Hf6ZrC7 [No. 166] was studied in rVV10 (remark: doubtful: it includes the strain energy of another functional's geometry), where its E_form equals -0.95 eV atom⁻¹. hexagonal MoP was studied in r2SCAN, where its E_form equals -0.70 eV atom⁻¹.